Simulation summary

Q: What does r2SCAN give for Li5AlO4 (Pmmn)?
A: The computed band gap is 5.73 eV.